| crystal | method | remark | result |
|---|---|---|---|
| tetragonal AgAlS₂ (101) deposited on cubic Si (110) | r²SCAN+rVV10 | - | work of separation 1.59 J/m2; shortest distance across the interface 2.21 Å; interface dipole (ID) -0.178 eV |
| Pt on amorphous HfSiO4 | DFT-r2SCAN | a learned potential made the glass | work function Φ of the detached electrode 5.33 eV; unrelaxed work of adhesion 0.649 J/m2 |
| a-Nd₀.₆Hf₀.₄O₁.₇/4H-SiC gate stack | r²SCAN with hybrid band edges | a learned potential made the glass; this method failed a lab check: barrier for electrons; 4f levels left out | ΔE_c (insulator relative to the semiconductor) 0.259 eV |
| P41212 SiO2(100) on I-42m Cu2ZnSiTe4(110) | r²SCAN+rVV10 with HSE06 band edges | - | valence band lineup (film measured from the substrate) -4.67 eV; conduction band lineup (film measured from the substrate) 2.01 eV |